Simulation summary

Within HSE06, the SrRuSn3(100) surface in #107 (9.6 Å thick film) (remark: doubtful: it includes the strain energy of another functional's geometry) is found to have an E_surf of 0.8 J m⁻².
Within MACE-MPA-0 (machine-learned potential), the (110) surface of Pd5AgZn4 in P4/mmm (8.2 Å film) is found to have an E_surf of 1.2 J m⁻².
Within HSE06, the (11-20) surface of CoPd4Ni3 in P3m1 (3.9 Å film) (remark: doubtful: it includes the strain energy of another functional's geometry) is found to have an E_surf of 1.4 J m⁻².
Within r2SCAN+SOC, the (110) surface of WIr2In in P4/mmm (4.0 Å film) is found to have an E_surf of 2.3 J m⁻².
The (100) surface of DyMn2Ge2 in I4/mmm (3.9 Å film) was studied in PBEsol+SOC, where its E_surf equals 1.8 J m⁻².
Within BLYP, the Sr6MgAg(100) surface in #139 (5.7 Å thick film) (remark: doubtful: it includes the strain energy of another functional's geometry) is found to have an E_surf of 0.4 J m⁻².
Within PET-OMAD-S (machine-learned potential), the InGaNAs(010) surface in #8 (3.7 Å thick film) is found to have an E_surf of 0.3 J m⁻².
the FeCo4Ni2(11-20) surface in #160 (6.1 Å thick film) was studied in MEAM (force field), where its E_surf equals 2.1 J m⁻².
The (100) surface of MgZnO2 in Pmma (6.4 Å film) was studied in r²SCAN, where its E_surf equals 1.0 J m⁻².
the LaPdAs(11-20) surface in #194 (8.7 Å thick film) was studied in PET-OMAD-S (machine-learned potential), where its E_surf equals 1.1 J m⁻².
the Ru2GeSi(001) surface in #4 (9.5 Å thick film) was studied in r²SCAN, where its E_surf equals 2.3 J m⁻².
Within PBEsol, the CoNi2Cu(100) surface in #139 (3.5 Å thick film) is found to have an E_surf of 2.4 J m⁻².